Calculated properties

HSE predicts that cristobalite-type BAsO<sub>4</sub> has a computed band gap E<sub>g</sub> of 6.86 eV.
HSE gives CaTiBr6 (P312) a computed lowest direct bandgap of 2.59 eV.